Computed values

## wurtzite GaN, interstitial Au atom, charge +2, spin 1/2, about Cs symmetry, nucleus: Ga with 4 N at 1.90 to 2.01 Å and 1 Ga at 2.73 Å, 5.69 Å from the atom with the most spin
HSE06 results
remark: the isotropic part lacks core polarization
gallium-69 contact hyperfine constant: -4.63 MHz
anisotropic part (A∥ − a_iso)/2 of the ⁶⁹Ga hyperfine interaction: -0.36 MHz

## β-Ga2O3 (C2/m), Li on Ga's site next to Zn on Ga's site, charge 0, spin 1/2, on the Ga site with 4 O at a mean 1.84 Å and the Ga site with 4 O at a mean 1.84 Å, about C1 symmetry, nucleus: Ga with 6 O at 1.96 to 2.09 Å, 3.28 Å from the atom with the most spin
r2SCAN on HSE06 geometries results
remark: the isotropic part lacks core polarization; in a test radical the isotropic part was over 25% off the all-electron value
gallium-69 contact hyperfine constant: -33.8 MHz
anisotropic part (A∥ − a_iso)/2 of the ⁶⁹Ga hyperfine interaction: -0.30 MHz